Simulation summary

clean TiN(100), reaction AcOH → OAc* + H* (by O-H scission, with the H going to the surface's N; AcOH = acetic acid), 1.16 nm² supercell; optB88-vdW//r2SCAN+rVV10 (remark: not checked against measurements); ΔE_r for forming the adsorbed products from the non-interacting reactants -1.70 eV
reaction step from Al(CH₃)₂* and MoF₅* to Al(CH₃)₂F* and MoF₄* on the Mo(110) facet; optB88-vdW//rev-vdW-DF2 (remark: this method puts whole depositions too far uphill; a pose with a barely broken bond is lower); ΔE_rxn (species adsorbed separately) -1.07 eV